First-principles data

Task: estimate the RS-DDH result for KLaCl4 (No. 123).
Answer: computed smallest direct gap 7.190 eV

Q: What does HSE06 give for MnAu8Cu2 (No. 12)?
A: The net moment is 0.40 μB/atom.

Q: What does HSE06 give for scheelite-type YVO4 (I41/a) (-4.5% uniaxial strain along [001])?
A: The mean transverse strain is 1.314 %.

Task: estimate the PET-OMat-S (machine-learned potential) result for NaCuCoTeSe (No. 156).
Answer: volume 21.6 Å³/atom

Task: estimate the PBEsol result for TiMoTaC3 (No. 156) (-3% uniaxial strain along [0001]).
Answer: density of states within about 0.2 eV of the Fermi level 0.391 states/eV per atom, energy relative to the unstrained cell 12.91 meV/atom and uniaxial stress, positive in tension -13.18 GPa

Task: estimate the r2SCAN result for Bi3SbS3 (No. 11).
Answer: lattice constant a 8.872 Å, lattice constant b 4.160 Å, lattice constant c 12.01 Å, density 6.346 g/cm³, mean distance to the nearest neighbour 2.717 Å and β of the conventional cell 93.67 °

Q: What does DD-r²SCANH give for Sc2S2Se (No. 166)?
A: The computed smallest direct gap is 3.383 eV.

Q: What does PBEsol give for D019 Fe3Ga (No. 194) (+2% uniaxial strain along [0001], other dimensions held)?
A: The mean distance to the nearest neighbour is 2.469 Å, the shortest distance from Fe to its first shell of neighbours is 2.443 Å and the longest distance from Fe to its first shell of neighbours is 2.651 Å.

Q: What does SevenNet-l3i5 (machine-learned potential) give for BaSrHgGe (No. 215)?
A: The shear modulus (Hill average) is 11.51 GPa, the Young's modulus (Hill average) is 30.18 GPa, the highest zone-centre vibration of the computed cell is 109.2 cm⁻¹, the energy relative to the F-43m order is 21.20 meV/atom, the Poisson's ratio (Hill average) is 0.311 and the longitudinal speed of sound in a polycrystal is 2.598 km/s.

Q: What does LDA give for BaCoCu2 (No. 166)?
A: The density of states within about 0.2 eV of the Fermi level is 1.278 states/eV per atom, the mean Fermi velocity is 1.848 10⁵ m/s, the spin polarisation near the Fermi level is -58.36 % and the largest spin moment on one atom is 1.159 μB.

Task: estimate the HSE12s result for CoNi3Si2 (No. 187).
Answer: computed band gap 0.00 eV

Task: estimate the PET-OMAD-S (machine-learned potential) result for HfWSi2C4 (P3m1) (P3m1 order with 10% unlike pairs).
Answer: energy of formation 0.08 eV/atom